Compound & Symmetry & experiment & Method & Result \\
\hline
GaAuPd$_2$O$_5$ & P2$_1$/m, No. 11 & - & r2SCAN+rVV10 & E$_{form}$ -0.90 eV atom⁻¹ \\
Zr$_3$O$_3$N$_2$ & Cmcm, No. 63 & - & r2SCAN & bulk modulus K 184 GPa \\
Bi2FePdO6 & Pc & - & r2SCAN+U+rVV10 & maximum local magnetic moment 3.77 μB; saturation magnetization 0.00 T; min(E$_{non}$-FM) − E$_{FM}$ -86 meV per magnetic atom \\
VSi$_2$ & Fddd, No. 70 & VSi2 (C40, P6222): density = 4.63 g/cm³ & r2SCAN & theoretical density 4.74 g/cm³; cohesive energy per atom 5.11 eV atom⁻¹; total density of states (TDOS) at E$_F$ 0.425 per eV per atom \\
AlMo2N5 & P-1 & - & r2SCAN & average volume per atom 12.5 Å³ per atom \\
Sc$_2$Fe$_2$Ba$_3$P$_2$O$_5$ & I4/mmm, No. 139 & - & r2SCAN & E$_{form}$ -2.51 eV atom⁻¹ \\
Zn3InAlN4 & Pc & - & r2SCAN & theoretical VBM–CBM gap 0.11 eV \\
Mo2O5 & C2/c & - & r2SCAN+U & largest altermagnetic splitting between spin-up and spin-down bands 0.85 eV; avg. altermagnetic splitting ΔE$_{avg}$ 0.279 eV; energy of the lowest non-altermagnetic order relative to the lowest altermagnetic order 0.5 meV per magnetic atom \\